Simulation summary

| Formula | Space group | Theory | Remark | Formation energy referenced to the Cmmm phases of Nb<sub>5</sub>Ir and Nb<sub>5</sub>Co [meV per atom] |
|---|---|---|---|---|
| IrCoNb<sub>10</sub> | C2/m, monoclinic | LDA (VWN) | doubtful: it includes the strain energy of another functional's geometry | -0.651 |